Calculated properties

Formula; System; Theory; Remark; Lower limit of log10 of the uptake-rate ratio Ru(0001)/SiOCH at 150 °C; Upper bound of log_10(r_Ru(0001)/r_SiOCH), r = uptake rate, at 150 °C
bare Ru(0001) surface versus a methylated amorphous SiO2 surface used to model SiOCH, with 2.8 Si-CH3 and 1.4 OH per nm²; "initial uptake of bis(ethylcyclopentadienyl)ruthenium after the inhibitor aniline (100 Pa; a layer with a one-molecule gap in each cell wherever it stays), precursor partial pressure 10 Pa"; transition-state theory on r2SCAN+rVV10 (no better than guessing on published processes); "this method missed its lab check on sticking probabilities; first steps on ideal surfaces, not a film's selectivity; one patch of a glass that a learned potential made; the limits are for a further step that takes 1 s or no time; the slab may have a lower form; this approach missed its lab check on selectivity; uptake on Ru(0001) may be too high; uptake on SiOCH is rough"; 18.8; 22.8